[HSE06 + one-dimensional multiphonon theory] diamond cubic Si (space group Fd-3m), interstitial F next to interstitial O, net spin 0 μB at charge +1 and 1 μB at charge 0 (remark: one charge is never the lowest (negative U); from an extrapolated curve; such values missed their lab check badly, and real capture can be far faster): direct nonradiative multiphonon electron capture cross section at T = 150 K, initial charge state +1 = 2.9e-14 cm²